Calculations on an O atom (bonded to 2 Ga and 1 Zn; 2.77 Å from the defect) at an O vacancy holding one H (charge -1; as H on metal; the missing O was bonded to 1 In, 1 Ga and 2 Zn; nearest metals Zn at 1.6 Å, In at 1.6 Å, Zn at 2.1 Å, Zn at 2.4 Å and Ga at 2.9 Å) in amorphous In-Ga-Zn oxide (In:Ga:Zn = 1:1:4) with LAK on r2SCAN geometries (remark: such values missed their lab check; a learned potential made the glass; it may ionize in a larger cell; metals trap two of the electrons, and in HSE06 such forms are almost never as stable as charge +1) yield a ¹⁷O quadrupole coupling constant (C_Q) of 4.68 MHz.